First-principles data

compound	space group	system	functional	remark	isotropic part of the ²⁹Si hyperfine tensor [MHz]	²⁹Si anisotropic hyperfine parameter b (with A∥ = a + 2b) [MHz]
4H-SiC	P63mc	F on C's site next to interstitial F, 4H polytype, charge +1, spin 1/2, on the quasi-cubic site of C, about C1 symmetry, nucleus: Si with 1 F at 1.76 Å and 3 C at 1.83 to 1.85 Å, 3.64 Å from the atom with the most spin	HSE06	probably depends on the cell's size; the isotropic part lacks core polarization	-24.9	-12.4
Si	-	complex formed by a carbon interstitial and an oxygen interstitial, charge +1, spin 1/2, about Cs symmetry, nucleus: Si with 4 Si at 2.32 to 2.36 Å, 3.38 Å from the atom with the most spin, mean of 2 alike	HSE06	sensitive to the k-mesh; rough, as it's sensitive to the k-mesh; the isotropic part lacks core polarization	-42.4	-5.73